Simulation summary

Calculations on ordered Mg0.5Zn0.5S0.625Se0.375 in R3m (-1% biaxial strain in the (0001) plane) with DFT-PBEsol yield a mean electron effective mass of 0.18 m_e.
Calculations on Si5C3Ge2 in I-4m2 (+1.2% uniaxial strain along [001]) with DFT-PBEsol yield a mean transverse strain of -0.439 %.
With DFT-PBE, we obtain for PtNi3 in Pmmm (+0.8% uniaxial strain along [010]) a net magnetic moment of 0.56 μB/atom. Experimentally, unstrained Ni0.75Pt0.25 (alloy) has a saturation moment per atom of 0.44 μB.
Calculations on ordered Mg0.5Cd0.5Se in P63mc with PET-MAD-S 1.6 (machine-learned potential) yield a formation energy of -1.12 eV/atom.
Calculations on GeHf2N4 in Pm with PET-OMat-S (machine-learned potential) yield a volume of 15.4 Å³/atom.
Calculations on Ru3RhN in Pm-3m with PET-OMat-S (machine-learned potential) yield a lowest optical phonon at the zone centre (negative if imaginary) of -166.3 cm⁻¹.
With revPBE+D3(BJ), we obtain for ZnF2 in Fm-3m an energy relative to the rutile structure of 121.2 meV/atom.
With rev-vdW-DF2, we obtain for Ge8SSe4Te3 in Pm (+1.5% uniaxial strain along [010]) a longest distance from Ge to its first shell of neighbours of 3.113 Å and a mean transverse strain of -0.535 %.